Q: What does HSE06 on r2SCAN geometries give for an O atom (bonded to 3 In and 1 Ga; to 2 In and 1 Ga without the defect; 2.76 Å from the defect) at an O vacancy holding two H (charge 0; as two H on metals; the missing O was bonded to 2 In, 1 Ga and 1 Zn; nearest metals Ga at 1.8 Å, In at 2.2 Å, In at 2.3 Å, Zn at 2.3 Å and In at 3.6 Å) in amorphous InGaZnO$_4$ quenched at 270 K/ps (remark: such values missed their lab check; a learned potential made the glass)?
A: The C_Q (e²qQ/h) of ¹⁷O is 2.85 MHz.